DFT results

monoclinic PdGeSe3 (space group #12) was studied in r²SCAN and r²SCAN+rVV10, where its highest polar LO phonon frequency equals 310 1/cm.
Within HSE06 + spin-orbit coupling, hexagonal YInSeS (space group #187) is found to have an intrinsic Seebeck coefficient along the a axis at 600 K of 248 uV/K, an intrinsic Seebeck coefficient along the a axis at 900 K of 194 uV/K, a thermoelectric power of the undoped crystal parallel to the c axis at 600 K of 804 uV/K and a thermoelectric power of the undoped crystal parallel to the c axis at 900 K of 567 uV/K.
Ga2Te3 (space group Cc) was studied in r²SCAN+rVV10 and r²SCAN (remark: signs depend on the cell's orientation), where its piezoelectric matrix element e31 (stress-charge form) equals -0.07 C/m2, its piezoelectric matrix element e32 (stress-charge form) equals -0.09 C/m2, its piezoelectric matrix element e33 (stress-charge form) equals -0.05 C/m2 and its piezoelectric matrix element e35 (stress-charge form) equals 0.00 C/m2.
Within DFT-r2SCAN, orthorhombic SrTi2O5 (space group #63) is found to have a hull distance of 65 meV atom⁻¹, a cohesive energy of 6.51 eV atom⁻¹ and a mass density of 4.48 g/cm^3.
Within DFT-r2SCAN, orthorhombic In2IrO6 (space group #58) (at 300 K) is found to have a lattice thermal conductivity along the a axis within a single 100 nm grain of 2.3 W/mK, a b-axis lattice thermal conductivity of a single 100 nm grain of 5.0 W/mK and a lattice contribution to the thermal conductivity along c within one grain of size 100 nm of 3.8 W/mK.
Within r²SCAN+rVV10, In2AlAsSe3 (space group Cm) (at 300 K) is found to have a median group velocity vg of the heat carriers in the direction of maximum thermal conductivity of 1.4 km/s and a median lifetime of heat-carrying phonons along the direction of highest thermal conductivity of 21 ps.
tetragonal ZnMnO2 (space group #122) was studied in r²SCAN+U, where its specific heat capacity at constant volume cV (T = 298 K) equals 0.530 J/(g K).
Within r²SCAN + spin-orbit coupling, tetragonal ordered Hg0.5Cd0.5Te (space group #115) (remark: The undoped crystal's own electrons and holes change the coefficient by 10 μV/K or more up to 10¹⁸ per cm³ at 300 K, up to 10¹⁹ at 600 K and up to 10¹⁹ at 900 K, and the second set's often at heavier doping and lower temperature too. Those values, of which some even have their sign reversed, hang on the gap, and on giving electrons and holes the same relaxation time. r2SCAN usually makes a gap too narrow. HSE06 gives these bands a gap of 0.45 eV) is found to have an undoped Seebeck coefficient at room temperature in the density-of-states scattering model of -105 uV/K, an undoped Seebeck coefficient at 600 K in the density-of-states scattering model of -50 uV/K and an undoped Seebeck coefficient at 900 K in the density-of-states scattering model of -39 uV/K.
Within r²SCAN+U, monoclinic Fe2P2O7 (space group #14) is found to have an RMS atomic displacement (Fe, a axis, 298 K) of 0.091 Å, a r.m.s. amplitude of vibration of iron parallel to the b axis at 298 K of 0.076 Å, a square root of the c-axis mean-square displacement (MSD) of Fe at 298 K of 0.087 Å, an RMS atomic displacement (P, a axis, 298 K) of 0.070 Å, a r.m.s. amplitude of vibration of phosphorus parallel to the b axis at 298 K of 0.066 Å and a square root of the c-axis mean-square displacement (MSD) of P at 298 K of 0.079 Å.
Within r²SCAN+rVV10, orthorhombic K2NaAlAs2 (space group #72) is found to have an RMS atomic displacement (K, a axis, 298 K) of 0.156 Å, a r.m.s. amplitude of vibration of potassium parallel to the b axis at 298 K of 0.140 Å, a square root of the c-axis mean-square displacement (MSD) of K at 298 K of 0.151 Å, an RMS atomic displacement (Na, a axis, 298 K) of 0.119 Å, a r.m.s. amplitude of vibration of sodium parallel to the b axis at 298 K of 0.150 Å and a square root of the c-axis mean-square displacement (MSD) of Na at 298 K of 0.122 Å.
monoclinic KSb2 (space group #12) (at 300 K) was studied in r²SCAN+rVV10, where its 50% thermal conductivity accumulation frequency at 100 nm grain size equals 40 1/cm and its 90% thermal conductivity accumulation frequency at 100 nm grain size equals 94 1/cm.
Within r²SCAN+U, trigonal RbMo(SO4)2 (space group #147) is found to have a one-dimensional r.m.s. amplitude of vibration of rubidium atoms at 298 K of 0.148 Å, a one-dimensional r.m.s. amplitude of vibration of molybdenum atoms at 298 K of 0.086 Å, a one-dimensional r.m.s. amplitude of vibration of sulfur atoms at 298 K of 0.091 Å and a one-dimensional r.m.s. amplitude of vibration of oxygen atoms at 298 K of 0.125 Å.